r2SCAN gives trigonal MoCrGaC (space group P-3m1) a mass density of 7.919 g/cm^3, an average distance from each atom to its closest neighbor of 2.189 Å, a length of lattice vector a of 2.938 Å, a lattice constant c of 12.88 Å and an average distance from the Cr site to its 3 nearest neighbors of 1.977 Å.
r2SCAN+D3(BJ) predicts that Ge3TeSSe4 (space group P3m1) has a mass density of 5.516 g/cm^3, an average distance from each atom to its closest neighbor of 2.558 Å, a length of lattice vector a of 3.587 Å, a lattice constant c of 18.74 Å and an average distance from the Ge site to its 6 nearest neighbors of 2.578 Å.
r2SCAN gives orthorhombic mercury difluoride (HgF<sub>2</sub>) (space group Pnma) a mass density of 10.12 g/cm^3, an average distance from each atom to its closest neighbor of 2.335 Å, a length of lattice vector a of 6.002 Å, a unit-cell parameter b of 3.658 Å, a lattice constant c of 7.134 Å and an average distance from the Hg site to its 7 nearest neighbors of 2.394 Å.
PBEsol gives triclinic Ag<sub>3</sub>AuSe<sub>6</sub> (space group P-1) a mass density of 7.561 g/cm^3, an average distance from each atom to its closest neighbor of 2.491 Å, a length of lattice vector a of 3.982 Å, a unit-cell parameter b of 6.946 Å, a lattice constant c of 8.226 Å and an average distance from the Se site to its first coordination shell of 2.558 Å.
r2SCAN gives GeSe2 (space group Pbcn) a mass density of 5.205 g/cm^3, an average distance from each atom to its closest neighbor of 2.494 Å, a length of lattice vector a of 5.774 Å, a unit-cell parameter b of 6.946 Å, a lattice constant c of 7.336 Å and an average distance from the Ge site to its 6 nearest neighbors of 2.849 Å. In the lab, GeSe2 (amorphous) shows a density of 4.16 g/cm³ (293 K).
PBEsol predicts that orthorhombic TaRhGa (space group Pnma) has a mass density of 12.86 g/cm^3, an average distance from each atom to its closest neighbor of 2.548 Å, a length of lattice vector a of 6.229 Å, a unit-cell parameter b of 3.929 Å, a lattice constant c of 7.460 Å and an average distance from the Ta site to its 16 nearest neighbors of 3.029 Å.
r2SCAN gives cubic lithium orthoantimonate (Li<sub>3</sub>SbO<sub>4</sub>) (space group P-43n) a mass density of 3.921 g/cm^3, an average distance from each atom to its closest neighbor of 1.950 Å, a length of lattice vector a of 5.593 Å and an average distance from the Li site to its 4 nearest neighbors of 2.048 Å.
r2SCAN predicts that hexagonal ordered HgW<sub>0.5</sub>Mo<sub>0.5</sub>N<sub>2</sub> (space group P-6m2) has a mass density of 11.74 g/cm^3, an average distance from each atom to its closest neighbor of 2.261 Å, a length of lattice vector a of 2.957 Å, a lattice constant c of 13.77 Å and an average distance from the Hg site to its 6 nearest neighbors of 2.841 Å.
PBEsol gives Hf2CoMg (space group F-43m) a mass density of 10.51 g/cm^3, an average distance from each atom to its closest neighbor of 2.827 Å, a length of lattice vector a of 6.528 Å and an average distance from the Hf site to its 8 nearest neighbors of 2.827 Å.
HSE06 gives monoclinic ordered Mg<sub>0.75</sub>Zn<sub>0.25</sub>Se<sub>0.25</sub>S<sub>0.5</sub>Te<sub>0.25</sub> (space group C2) a mass density of 3.379 g/cm^3, an average distance from each atom to its closest neighbor of 2.485 Å, a length of lattice vector a of 8.258 Å, a unit-cell parameter b of 23.31 Å, a lattice constant c of 5.873 Å and a conventional unit-cell parameter β of 134.7 deg.
r2SCAN predicts that hexagonal Nb<sub>6</sub>FeSb<sub>2</sub> (space group P-62m) has a mass density of 8.710 g/cm^3, an average distance from each atom to its closest neighbor of 2.689 Å, a length of lattice vector a of 7.375 Å, a lattice constant c of 3.468 Å and an average distance from the Sb site to its 9 nearest neighbors of 2.861 Å.
r2SCAN predicts that HfWO4 (space group C2/m) has a mass density of 8.820 g/cm^3, an average distance from each atom to its closest neighbor of 1.971 Å, a length of lattice vector a of 12.82 Å, a unit-cell parameter b of 4.017 Å, a lattice constant c of 6.608 Å and a conventional unit-cell parameter β of 109.4 deg.
HSE06 predicts that cubic LiVPtZn (space group F-43m) has a mass density of 9.954 g/cm^3, an average distance from each atom to its closest neighbor of 2.584 Å, a length of lattice vector a of 5.967 Å and an average distance from the V site to its 8 nearest neighbors of 2.584 Å.
HSE06+D3 gives monoclinic C<sub>18</sub>H<sub>10</sub>Cl<sub>2</sub>O<sub>2</sub>Se<sub>2</sub> (space group P2<sub>1</sub>/c) a mass density of 2.009 g/cm^3, an average distance from each atom to its closest neighbor of 1.272 Å, a length of lattice vector a of 4.758 Å, a unit-cell parameter b of 16.32 Å, a lattice constant c of 10.42 Å and a conventional unit-cell parameter β of 95.30 deg.
r2SCAN gives Ir3Ni3Cu (space group Cm) a mass density of 15.63 g/cm^3, an average distance from each atom to its closest neighbor of 2.546 Å, a length of lattice vector a of 8.432 Å, a unit-cell parameter b of 2.651 Å, a lattice constant c of 7.787 Å and a conventional unit-cell parameter β of 94.64 deg.
r2SCAN+D3(BJ) gives rhombohedral TaSeS (space group R3m) (R3m atomic arrangement with 25% mixed pairs) a mass density of 7.790 g/cm^3, an average distance from each atom to its closest neighbor of 2.508 Å, a length of lattice vector a of 3.385 Å and a lattice constant c of 75.26 Å.